With HSE06 (partly with r²SCAN force constants) + T-matrix and Boltzmann transport, we obtain for F in an interstitial position in zincblende aluminum phosphide [F$\bar{4}$3m] (charge state -1, free-carrier scattering neglected, defect concentration 1 × 10²⁰ cm⁻³, T = 300 K, RTA) (remark: the same calculation in r2SCAN missed its lab check on dopants that give free carriers; the defect's scattering is probably a little low; rough, as an atom is too loosely held to be harmonic) a phonon frequency f_50 at 50% of the accumulated κ$_{ph}$ of 3.3 THz and a phonon mean free path Λ corresponding to a normalized cumulative thermal conductivity of 50% of 93 nm.

Calculations on Br substituting for O in zinc oxide (charge state +1, free-carrier scattering neglected, defect concentration 1 × 10²⁰ cm⁻³, T = 300 K, RTA) with PBEsol (partly with r²SCAN force constants) + T-matrix and Boltzmann transport (remark: the same calculation in r2SCAN missed its lab check on dopants that give free carriers; the defect's scattering is probably a little low) yield a phonon frequency f_50 at 50% of the accumulated κ$_{ph}$ of 1.8 THz and a phonon mean free path Λ corresponding to a normalized cumulative thermal conductivity of 50% of 90 nm.